DFT results

In interstitial in a-Si2N2O, lowest-energy site per supercell, averaged over supercells; r2SCAN (remark: not checked against measurements; a learned potential made the glass; the guest binds to a flaw of the glass in some cells; inside a band); (2+/3+) defect level above the top of the valence band -0.42 eV; (+/2+) defect level above the top of the valence band -0.03 eV